Within rev-vdW-DF2, SiH₃Cl on Si-precovered (15.6 nm⁻²), Si-terminated NiSi₂(111) (lateral cell area: 1.15 nm²) is found to have a Si-H bond length of the adsorbed species of 1.49 Å and a Si-Cl bond length of the adsorbed species of 2.08 Å.